Computed values

HfAg in P4/nmm by DFT-PBEsol (remark: without LO-TO splitting) => top optical phonon 166 cm⁻¹